| Compound | Space group | System | Method | Result |
|---|---|---|---|---|
| VNiPt | Imm2 | - | DFT (r2SCAN) | worst-axis ρ0λ 26.2 ×10⁻¹⁶ Ω m² |
| EuYPb6 | P4/mmm | 151Eu Mössbauer spectrum | DFT (r2SCAN) | δIS (Eu, rel. to EuF3) -10.2 mm/s; electric quadrupole interaction parameter eQV_zz for europium 2.98 mm/s; principal EFG component Vzz at the Eu site 2.37 ×10²¹ V/m²; ηQ(Eu) 0.01 |
| monoclinic C3Se2Cl4 | P21/m, No. 11 | - | r2SCAN+rVV10 | E_f -0.04 eV per atom |
| orthorhombic NpPb2RbCl8 | Pmmm, No. 47 | - | hybrid DFT (HSE06) | calculated band gap 3.16 eV |
| monoclinic Pb5S2I6 | C2/m, No. 12 | - | r2SCAN+rVV10 | average net Bader charge per Pb atom 1.03 e; average net Bader charge per S atom -0.95 e; average net Bader charge per I atom -0.54 e |
| triclinic C12H12ClCuN5O6 | P-1, No. 2 | - | hybrid DFT (HSE06) | calculated min. direct gap 3.78 eV |
| hexagonal ZnPd3 | P63/mmc, No. 194 | - | DFT (r2SCAN) | real part of the dielectric function at 633 nm -6.9; imaginary permittivity ε″ at 633 nm 17 |
| Zr3Zn | P4/mmm | - | DFT (r2SCAN) | modulus of rigidity (G) 40.4 GPa; E-modulus 107 GPa; Poisson coefficient 0.32; ρ_calc 6.69 g cm⁻³; bulk modulus 99.5 GPa; universal elastic anisotropy index 2.0 |